Computed values

When an O atom (bonded to 1 In and 2 Ga; 2.94 Å from the defect) at interstitial H (charge -1; as H on metal; nearest metals In at 1.8 Å, In at 2.3 Å, Ga at 2.4 Å, Ga at 2.7 Å and Ga at 3.1 Å) in amorphous 1:3:2 indium-gallium-zinc oxide is calculated with DFT (r2SCAN) (remark: not checked against measurements; a learned potential made the glass; usually not the lowest form at this charge; includes a lasting rearrangement of the glass; without the cell's charged background, about 0.2 eV higher per unit of positive charge; with the core hole its sign may differ), the O 1s XPS binding energy shift (initial-state approximation) referenced to the mean of all O sites in the defect-free film is 0.18 eV and the O 1s binding energy shift in the initial-state approximation, relative to the same atom without the defect is -0.14 eV. When an O atom (bonded to 1 In, 1 Ga and 2 Zn; 3.53 Å from the defect) at an O vacancy holding two H (charge 0; as two H on metals; the missing O was bonded to 4 Zn; nearest metals Zn at 1.9 Å, Zn at 1.9 Å, Zn at 1.9 Å, Zn at 2.2 Å and Ga at 3.5 Å) in amorphous 5:1:6 indium-gallium-zinc oxide is calculated with DFT (r2SCAN) (remark: not checked against measurements; a learned potential made the glass; with the core hole its sign may differ), the O 1s XPS binding energy shift (initial-state approximation) referenced to the mean of all O sites in the defect-free film is 0.55 eV and the O 1s binding energy shift in the initial-state approximation, relative to the same atom without the defect is 0.05 eV. When an O atom (of a hydroxyl; neighbours In at 2.07 Å (which has 5 O), In at 2.15 Å (6 O); H at 0.989 Å; 0.99 Å from the defect) at interstitial H (charge +1; as a hydroxyl; nearest metals Zn at 2.4 Å, In at 2.6 Å, In at 2.7 Å, In at 2.7 Å and Zn at 3.0 Å) in amorphous indium-zinc oxide (2:1 In:Zn) is calculated with DFT (r2SCAN) (remark: not checked against measurements; a learned potential made the glass; includes a lasting rearrangement of the glass; without the cell's charged background, about 0.2 eV higher per unit of positive charge; with the core hole its sign may differ), the O 1s XPS binding energy shift (initial-state approximation) referenced to the mean of all O sites in the defect-free film is 0.52 eV and the O 1s binding energy shift in the initial-state approximation, relative to the same atom without the defect is 0.96 eV. When an O atom (bonded to 2 Ga and 1 Zn; 2.57 Å from the defect) at an O vacancy with one H 2.5 Å away (charge -1; as H on metal; the missing O was bonded to 1 Ga and 2 Zn; the metals nearest to the vacant site are Zn at 1.3 Å, Ga at 1.7 Å, Ga at 2.8 Å, Zn at 2.9 Å and Zn at 3.4 Å) in amorphous 1:3:6 indium-gallium-zinc oxide is calculated with DFT (r2SCAN) (remark: not checked against measurements; a learned potential made the glass; metals trap two of the electrons, and in HSE06 such forms are almost never as stable as charge +1; without the cell's charged background, about 0.2 eV higher per unit of positive charge; with the core hole its sign may differ), the O 1s XPS binding energy shift (initial-state approximation) referenced to the mean of all O sites in the defect-free film is -0.17 eV and the O 1s binding energy shift in the initial-state approximation, relative to the same atom without the defect is 0.23 eV. When an O atom (bonded to 3 In and 1 Ga; 3.16 Å from the defect) at an O vacancy (charge 0; the missing O was bonded to 2 In and 2 Zn; nearest metals Zn at 1.4 Å, Zn at 1.5 Å, In at 2.4 Å, In at 2.6 Å and Zn at 3.6 Å) in amorphous In-Ga-Zn oxide (In:Ga:Zn = 3:1:1) is calculated with DFT (r2SCAN) (remark: not checked against measurements; a learned potential made the glass; with the core hole its sign may differ), the O 1s XPS binding energy shift (initial-state approximation) referenced to the mean of all O sites in the defect-free film is -0.17 eV and the O 1s binding energy shift in the initial-state approximation, relative to the same atom without the defect is 0.09 eV. When an O atom (bonded to 2 In and 1 Ga; 3.32 Å from the defect) at interstitial H (charge -1; as a hydroxyl; nearest metals Ga at 2.5 Å, Ga at 2.5 Å, Ga at 2.6 Å, Ga at 2.6 Å and Ga at 2.9 Å) in amorphous indium-gallium oxide (1:5 In:Ga) is calculated with DFT (r2SCAN) (remark: not checked against measurements; a learned potential made the glass; metals trap two of the electrons, and in HSE06 such forms are almost never as stable as charge +1; includes a lasting rearrangement of the glass; without the cell's charged background, about 0.2 eV higher per unit of positive charge; with the core hole its sign may differ), the O 1s XPS binding energy shift (initial-state approximation) referenced to the mean of all O sites in the defect-free film is -0.30 eV and the O 1s binding energy shift in the initial-state approximation, relative to the same atom without the defect is -0.02 eV. We ran DFT (r2SCAN) on an O atom (bonded to 1 In and 2 Ga; 3.38 Å from the defect) at interstitial H (charge +1; as a hydroxyl; nearest metals In at 2.5 Å, In at 2.6 Å, In at 2.7 Å, Ga at 2.8 Å and Ga at 2.8 Å) in amorphous indium-gallium oxide (1:1 In:Ga) (remark: not checked against measurements; a learned potential made the glass; includes a lasting rearrangement of the glass; without the cell's charged background, about 0.2 eV higher per unit of positive charge; with the core hole its sign may differ) and found that its O 1s XPS binding energy shift (initial-state approximation) referenced to the mean of all O sites in the defect-free film is 0.30 eV and its O 1s binding energy shift in the initial-state approximation, relative to the same atom without the defect is -0.07 eV. We ran DFT (r2SCAN) on an O atom (bonded to 3 Ga; to 2 Ga and 1 Zn without the defect; 2.77 Å from the defect) at interstitial H (charge +1; as a hydroxyl; nearest metals Ga at 2.4 Å, Ga at 2.5 Å, Zn at 2.5 Å, Ga at 2.6 Å and Ga at 3.4 Å) in amorphous Ga-Zn oxide (Ga:Zn = 2:1) (remark: not checked against measurements; a learned potential made the glass; includes a lasting rearrangement of the glass; without the cell's charged background, about 0.2 eV higher per unit of positive charge; with the core hole its sign may differ) and found that its O 1s XPS binding energy shift (initial-state approximation) referenced to the mean of all O sites in the defect-free film is 0.08 eV and its O 1s binding energy shift in the initial-state approximation, relative to the same atom without the defect is -0.12 eV. When an O atom (bonded to 1 Ga and 2 Zn; 3.79 Å from the defect) at interstitial H (charge -1; as a hydroxyl; nearest metals Zn at 2.4 Å, Ga at 2.5 Å, In at 2.6 Å, Zn at 2.7 Å and Zn at 2.7 Å) in amorphous In-Ga-Zn oxide (In:Ga:Zn = 1:4:1) is calculated with DFT (r2SCAN) (remark: not checked against measurements; a learned potential made the glass; it may ionize in a larger cell; metals trap two of the electrons, and in HSE06 such forms are almost never as stable as charge +1; without the cell's charged background, about 0.2 eV higher per unit of positive charge; with the core hole its sign may differ), the O 1s XPS binding energy shift (initial-state approximation) referenced to the mean of all O sites in the defect-free film is -0.44 eV and the O 1s binding energy shift in the initial-state approximation, relative to the same atom without the defect is -0.36 eV. We ran DFT (r2SCAN) on an O atom (bonded to 1 In, 1 Ga and 1 Zn; 2.86 Å from the defect) at an O vacancy with one H 2.9 Å away (charge -1; as H on metal; the missing O was bonded to 3 In; the metals nearest to the vacant site are In at 1.9 Å, In at 1.9 Å, In at 2.0 Å, Zn at 2.9 Å and Ga at 3.5 Å) in amorphous phase of InGaZnO4 (3 K/ps quench) (remark: not checked against measurements; a learned potential made the glass; metals trap two of the electrons, and in HSE06 such forms are almost never as stable as charge +1; includes a lasting rearrangement of the glass; without the cell's charged background, about 0.2 eV higher per unit of positive charge; with the core hole its sign may differ) and found that its O 1s XPS binding energy shift (initial-state approximation) referenced to the mean of all O sites in the defect-free film is -0.30 eV and its O 1s binding energy shift in the initial-state approximation, relative to the same atom without the defect is 0.10 eV. When an O atom (bonded to 1 In, 1 Ga and 2 Zn; 3.12 Å from the defect) at interstitial H (charge +1; as a hydroxyl; nearest metals Zn at 2.4 Å, Ga at 2.4 Å, In at 2.4 Å, In at 2.5 Å and Zn at 2.6 Å) in amorphous In-Ga-Zn oxide (In:Ga:Zn = 5:1:3) is calculated with DFT (r2SCAN) (remark: not checked against measurements; a learned potential made the glass; without the cell's charged background, about 0.2 eV higher per unit of positive charge; with the core hole its sign may differ), the O 1s XPS binding energy shift (initial-state approximation) referenced to the mean of all O sites in the defect-free film is -0.04 eV and the O 1s binding energy shift in the initial-state approximation, relative to the same atom without the defect is 0.15 eV. We ran DFT (r2SCAN) on an O atom (bonded to 2 In and 1 Zn; 2.84 Å from the defect) at interstitial H (charge +1; as a hydroxyl; nearest metals In at 2.6 Å, In at 2.6 Å, In at 2.6 Å, In at 2.8 Å and In at 3.4 Å) in amorphous In-Zn oxide (In:Zn = 5:1) (remark: not checked against measurements; a learned potential made the glass; without the cell's charged background, about 0.2 eV higher per unit of positive charge; with the core hole its sign may differ) and found that its O 1s XPS binding energy shift (initial-state approximation) referenced to the mean of all O sites in the defect-free film is -0.31 eV and its O 1s binding energy shift in the initial-state approximation, relative to the same atom without the defect is 0.38 eV. When an O atom (bonded to 2 In and 1 Ga; 3.06 Å from the defect) at interstitial H (charge -1; as H on metal; nearest metals Ga at 1.6 Å, In at 2.3 Å, In at 2.9 Å, In at 3.5 Å and In at 3.6 Å) in amorphous indium-gallium oxide (2:1 In:Ga) is calculated with DFT (r2SCAN) (remark: not checked against measurements; a learned potential made the glass; usually not the lowest form at this charge; includes a lasting rearrangement of the glass; without the cell's charged background, about 0.2 eV higher per unit of positive charge; with the core hole its sign may differ), the O 1s XPS binding energy shift (initial-state approximation) referenced to the mean of all O sites in the defect-free film is -0.38 eV and the O 1s binding energy shift in the initial-state approximation, relative to the same atom without the defect is 0.15 eV. When an O atom (bonded to 1 In, 1 Ga and 3 Zn; to 1 In, 1 Ga and 2 Zn without the defect; 3.49 Å from the defect) at interstitial H (charge +1; as a hydroxyl; nearest metals Zn at 2.4 Å, Zn at 2.4 Å, Zn at 2.5 Å, Zn at 2.7 Å and In at 2.7 Å) in amorphous 1:1:4 indium-gallium-zinc oxide is calculated with DFT (r2SCAN) (remark: not checked against measurements; a learned potential made the glass; without the cell's charged background, about 0.2 eV higher per unit of positive charge; with the core hole its sign may differ), the O 1s XPS binding energy shift (initial-state approximation) referenced to the mean of all O sites in the defect-free film is 0.08 eV and the O 1s binding energy shift in the initial-state approximation, relative to the same atom without the defect is 0.03 eV. When an O atom (bonded to 4 In; 3.93 Å from the defect) at interstitial H (charge +1; as a hydroxyl; nearest metals Zn at 2.2 Å, In at 2.6 Å, In at 2.7 Å, In at 2.7 Å and In at 2.9 Å) in amorphous indium-zinc oxide (1:1 In:Zn) is calculated with DFT (r2SCAN) (remark: not checked against measurements; a learned potential made the glass; without the cell's charged background, about 0.2 eV higher per unit of positive charge; with the core hole its sign may differ), the O 1s XPS binding energy shift (initial-state approximation) referenced to the mean of all O sites in the defect-free film is 0.00 eV and the O 1s binding energy shift in the initial-state approximation, relative to the same atom without the defect is -0.09 eV. We ran DFT (r2SCAN) on an O atom (of a hydroxyl; neighbours Zn at 2.06 Å (which has 5 O), Zn at 2.08 Å (4 O), Ga at 2.09 Å (5 O); H at 0.974 Å; 0.97 Å from the defect) at interstitial H (charge -1; as a hydroxyl; nearest metals Zn at 2.5 Å, Ga at 2.6 Å, Ga at 2.6 Å, Zn at 2.7 Å and Zn at 2.9 Å) in amorphous gallium-zinc oxide (1:1 Ga:Zn) (remark: not checked against measurements; a learned potential made the glass; metals trap two of the electrons; without the cell's charged background, about 0.2 eV higher per unit of positive charge; with the core hole its sign may differ) and found that its O 1s XPS binding energy shift (initial-state approximation) referenced to the mean of all O sites in the defect-free film is 0.12 eV and its O 1s binding energy shift in the initial-state approximation, relative to the same atom without the defect is 0.49 eV. When an O atom (bonded to 2 In and 1 Zn; 3.94 Å from the defect) at interstitial H (charge -1; as a hydroxyl; nearest metals Zn at 2.4 Å, Zn at 2.4 Å, In at 2.6 Å, Zn at 2.7 Å and In at 2.9 Å) in amorphous indium-zinc oxide (1:5 In:Zn) is calculated with DFT (r2SCAN) (remark: not checked against measurements; a learned potential made the glass; it may ionize in a larger cell; metals trap two of the electrons, and in HSE06 such forms are almost never as stable as charge +1; without the cell's charged background, about 0.2 eV higher per unit of positive charge; with the core hole its sign may differ), the O 1s XPS binding energy shift (initial-state approximation) referenced to the mean of all O sites in the defect-free film is -0.48 eV and the O 1s binding energy shift in the initial-state approximation, relative to the same atom without the defect is -0.20 eV. We ran DFT (r2SCAN) on an O atom (of a hydroxyl; neighbours Zn at 2.07 Å (which has 5 O), Zn at 2.17 Å (4 O), In at 2.21 Å (5 O); H at 0.982 Å; 0.98 Å from the defect) at interstitial H (charge -1; as a hydroxyl; nearest metals In at 2.4 Å, In at 2.5 Å, Zn at 2.6 Å, Zn at 2.8 Å and In at 3.0 Å) in amorphous indium-zinc oxide (1:3 In:Zn) (remark: not checked against measurements; a learned potential made the glass; it may ionize in a larger cell; metals trap two of the electrons, and in HSE06 such forms are almost never as stable as charge +1; without the cell's charged background, about 0.2 eV higher per unit of positive charge; with the core hole its sign may differ) and found that its O 1s XPS binding energy shift (initial-state approximation) referenced to the mean of all O sites in the defect-free film is 0.48 eV and its O 1s binding energy shift in the initial-state approximation, relative to the same atom without the defect is -0.12 eV. When an O atom (bonded to 2 In and 1 Zn; 3.67 Å from the defect) at interstitial H (charge -1; as a hydroxyl; nearest metals In at 2.6 Å, In at 2.6 Å, In at 2.8 Å, In at 2.9 Å and Zn at 2.9 Å) in amorphous 10:1:1 indium-gallium-zinc oxide is calculated with DFT (r2SCAN) (remark: not checked against measurements; a learned potential made the glass; metals trap two of the electrons, and in HSE06 such forms are almost never as stable as charge +1; includes a lasting rearrangement of the glass; without the cell's charged background, about 0.2 eV higher per unit of positive charge; with the core hole its sign may differ), the O 1s XPS binding energy shift (initial-state approximation) referenced to the mean of all O sites in the defect-free film is -0.78 eV and the O 1s binding energy shift in the initial-state approximation, relative to the same atom without the defect is -0.01 eV. When an O atom (bonded to 2 In, 1 Ga and 1 Zn; to 2 In, 1 Ga and 2 Zn without the defect; 2.77 Å from the defect) at an O vacancy holding one H (charge -1; as H on metal; the missing O was bonded to 1 In and 2 Zn; nearest metals Zn at 1.2 Å, In at 1.8 Å, Zn at 2.0 Å, Zn at 3.2 Å and Zn at 3.3 Å) in amorphous 2:1:3 indium-gallium-zinc oxide is calculated with DFT (r2SCAN) (remark: not checked against measurements; a learned potential made the glass; it may ionize in a larger cell; metals trap two of the electrons, and in HSE06 such forms are almost never as stable as charge +1; without the cell's charged background, about 0.2 eV higher per unit of positive charge; with the core hole its sign may differ), the O 1s XPS binding energy shift (initial-state approximation) referenced to the mean of all O sites in the defect-free film is -0.04 eV and the O 1s binding energy shift in the initial-state approximation, relative to the same atom without the defect is -0.17 eV. We ran DFT (r2SCAN) on an O atom (bonded to 3 Ga; 3.16 Å from the defect) at interstitial H (charge +1; as a hydroxyl; nearest metals Ga at 2.5 Å, Ga at 2.5 Å, Ga at 2.6 Å, Ga at 2.8 Å and Ga at 2.8 Å) in a-Ga2O3 (remark: not checked against measurements; a learned potential made the glass; without the cell's charged background, about 0.2 eV higher per unit of positive charge; with the core hole its sign may differ) and found that its O 1s XPS binding energy shift (initial-state approximation) referenced to the mean of all O sites in the defect-free film is 0.23 eV and its O 1s binding energy shift in the initial-state approximation, relative to the same atom without the defect is -0.02 eV. We ran DFT (r2SCAN) on an O atom (bonded to 3 Ga; 3.54 Å from the defect) at interstitial H (charge -1; as H on metal; nearest metals Ga at 1.6 Å, Ga at 1.7 Å, Ga at 2.8 Å, Ga at 3.0 Å and Ga at 3.1 Å) in amorphous gallium-zinc oxide (5:1 Ga:Zn) (remark: not checked against measurements; a learned potential made the glass; usually not the lowest form at this charge; without the cell's charged background, about 0.2 eV higher per unit of positive charge; with the core hole its sign may differ) and found that its O 1s XPS binding energy shift (initial-state approximation) referenced to the mean of all O sites in the defect-free film is -0.46 eV and its O 1s binding energy shift in the initial-state approximation, relative to the same atom without the defect is -0.30 eV. We ran DFT (r2SCAN) on an O atom (bonded to 3 In and 1 Zn; 2.57 Å from the defect) at an O vacancy (charge 0; the missing O was bonded to 1 In, 1 Ga and 2 Zn; nearest metals Ga at 1.6 Å, In at 1.6 Å, Zn at 2.7 Å, Zn at 2.9 Å and Ga at 3.1 Å) in amorphous 1:1:2 indium-gallium-zinc oxide (remark: not checked against measurements; a learned potential made the glass; with the core hole its sign may differ) and found that its O 1s XPS binding energy shift (initial-state approximation) referenced to the mean of all O sites in the defect-free film is -0.12 eV and its O 1s binding energy shift in the initial-state approximation, relative to the same atom without the defect is 0.15 eV. We ran DFT (r2SCAN) on an O atom (neighbours Ga at 1.87 Å (which has 4 O), In at 2.06 Å (4 O), In at 2.09 Å (5 O)) in amorphous 2:1:2 indium-gallium-zinc oxide (quenched sample no. 7, free of defects) (remark: not checked against measurements; a learned potential made the glass) and found that its O 1s XPS binding energy shift (initial-state approximation) referenced to the mean of all O sites in the defect-free film is 0.24 eV. When an O atom (bonded to 1 In and 2 Ga; 3.35 Å from the defect) at an O vacancy holding one H (charge -1; as H on metal; the missing O was bonded to 1 In, 1 Ga and 1 Zn; nearest metals Zn at 1.9 Å, Ga at 1.9 Å, In at 2.2 Å, Ga at 3.2 Å and In at 3.7 Å) in amorphous 3:2:1 indium-gallium-zinc oxide is calculated with DFT (r2SCAN) (remark: not checked against measurements; a learned potential made the glass; metals trap two of the electrons, and in HSE06 such forms are almost never as stable as charge +1; without the cell's charged background, about 0.2 eV higher per unit of positive charge; with the core hole its sign may differ), the O 1s XPS binding energy shift (initial-state approximation) referenced to the mean of all O sites in the defect-free film is 0.30 eV and the O 1s binding energy shift in the initial-state approximation, relative to the same atom without the defect is -0.21 eV. When an O atom (bonded to 2 In and 1 Ga; 2.82 Å from the defect) at an O vacancy (charge +2; the missing O was bonded to 1 In and 2 Ga; nearest metals Ga at 2.2 Å, In at 2.2 Å, Ga at 2.8 Å, Zn at 3.0 Å and In at 3.1 Å) in amorphous 2:3:1 indium-gallium-zinc oxide is calculated with DFT (r2SCAN) (remark: not checked against measurements; a learned potential made the glass; without the cell's charged background, about 0.2 eV higher per unit of positive charge; with the core hole its sign may differ), the O 1s XPS binding energy shift (initial-state approximation) referenced to the mean of all O sites in the defect-free film is 0.41 eV and the O 1s binding energy shift in the initial-state approximation, relative to the same atom without the defect is 0.17 eV. We ran DFT (r2SCAN) on an O atom (bonded to 3 In; 2.64 Å from the defect) at interstitial H (charge +1; as a hydroxyl; nearest metals In at 2.5 Å, In at 2.5 Å, In at 2.8 Å, In at 3.0 Å and In at 3.3 Å) in amorphous 4:1:1 indium-gallium-zinc oxide (remark: not checked against measurements; a learned potential made the glass; without the cell's charged background, about 0.2 eV higher per unit of positive charge; with the core hole its sign may differ) and found that its O 1s XPS binding energy shift (initial-state approximation) referenced to the mean of all O sites in the defect-free film is -0.54 eV and its O 1s binding energy shift in the initial-state approximation, relative to the same atom without the defect is 0.12 eV. When an O atom (bonded to 2 In and 2 Zn; to 3 In and 2 Zn without the defect; 3.39 Å from the defect) at an O vacancy with two H 4.1 and 4.2 Å away (charge 0; as two H on metals; the missing O was bonded to 4 In; the metals nearest to the vacant site are In at 2.3 Å, In at 2.6 Å, In at 2.6 Å, In at 2.8 Å and Zn at 3.0 Å) in amorphous In-Zn oxide (In:Zn = 1:2) is calculated with DFT (r2SCAN) (remark: not checked against measurements; a learned potential made the glass; with the core hole its sign may differ), the O 1s XPS binding energy shift (initial-state approximation) referenced to the mean of all O sites in the defect-free film is -0.07 eV and the O 1s binding energy shift in the initial-state approximation, relative to the same atom without the defect is -0.33 eV. We ran DFT (r2SCAN) on an O atom (bonded to 3 In and 1 Zn; 3.85 Å from the defect) at an O vacancy holding one H (charge -1; as H on metal; the missing O was bonded to 3 In and 1 Ga; nearest metals In at 2.0 Å, Ga at 2.1 Å, In at 2.2 Å, In at 2.2 Å and Zn at 3.3 Å) in amorphous 3:1:2 indium-gallium-zinc oxide (remark: not checked against measurements; a learned potential made the glass; it may ionize in a larger cell; metals trap two of the electrons, and in HSE06 such forms are almost never as stable as charge +1; without the cell's charged background, about 0.2 eV higher per unit of positive charge; with the core hole its sign may differ) and found that its O 1s XPS binding energy shift (initial-state approximation) referenced to the mean of all O sites in the defect-free film is -0.52 eV and its O 1s binding energy shift in the initial-state approximation, relative to the same atom without the defect is -0.32 eV. When an O atom (bonded to 4 Zn; 2.96 Å from the defect) at an O vacancy holding one H (charge -1; as H on metal; the missing O was bonded to 1 Ga and 3 Zn; nearest metals Ga at 1.7 Å, Zn at 1.9 Å, Zn at 2.1 Å, Zn at 2.3 Å and Ga at 3.5 Å) in amorphous Ga-Zn oxide (Ga:Zn = 1:2) is calculated with DFT (r2SCAN) (remark: not checked against measurements; a learned potential made the glass; metals trap two of the electrons, and in HSE06 such forms are almost never as stable as charge +1; without the cell's charged background, about 0.2 eV higher per unit of positive charge; with the core hole its sign may differ), the O 1s XPS binding energy shift (initial-state approximation) referenced to the mean of all O sites in the defect-free film is -0.40 eV and the O 1s binding energy shift in the initial-state approximation, relative to the same atom without the defect is -0.26 eV. We ran DFT (r2SCAN) on an O atom (bonded to 1 In, 1 Ga and 1 Zn; 3.40 Å from the defect) at an O vacancy holding one H (charge -1; as H on metal; the missing O was bonded to 1 Ga and 2 Zn; nearest metals Zn at 1.6 Å, Ga at 1.6 Å, Zn at 2.6 Å, Zn at 2.7 Å and Zn at 3.4 Å) in amorphous 2:1:1 indium-gallium-zinc oxide (remark: not checked against measurements; a learned potential made the glass; it may ionize in a larger cell; metals trap two of the electrons, and in HSE06 such forms are almost never as stable as charge +1; without the cell's charged background, about 0.2 eV higher per unit of positive charge; with the core hole its sign may differ) and found that its O 1s XPS binding energy shift (initial-state approximation) referenced to the mean of all O sites in the defect-free film is -0.38 eV and its O 1s binding energy shift in the initial-state approximation, relative to the same atom without the defect is -0.11 eV. We ran DFT (r2SCAN) on an O atom (bonded to 4 In; to 3 In without the defect; 3.50 Å from the defect) at interstitial H (charge -1; as a hydroxyl; nearest metals In at 2.5 Å, In at 2.7 Å, In at 2.8 Å, In at 2.9 Å and In at 2.9 Å) in a-In2O3 (remark: not checked against measurements; a learned potential made the glass; it may ionize in a larger cell; metals trap two of the electrons, and in HSE06 such forms are almost never as stable as charge +1; includes a lasting rearrangement of the glass; without the cell's charged background, about 0.2 eV higher per unit of positive charge; with the core hole its sign may differ) and found that its O 1s XPS binding energy shift (initial-state approximation) referenced to the mean of all O sites in the defect-free film is -0.03 eV and its O 1s binding energy shift in the initial-state approximation, relative to the same atom without the defect is -0.07 eV.